{"formula": "Hf2Zr3N5", "sg": "R-3m", "case": "+1.5% biaxial strain in the (0001) plane", "xc": "PBE", "a [angstrom]": 3.281, "c-axis lattice parameter [angstrom]": 39.10, "ρ [g/cc]": 9.573, "average nearest-neighbor distance [angstrom]": 2.285, "d_min(Zr–first shell) [angstrom]": 2.303, "longest Zr–X distance (X = first-shell neighbor) [angstrom]": 2.332}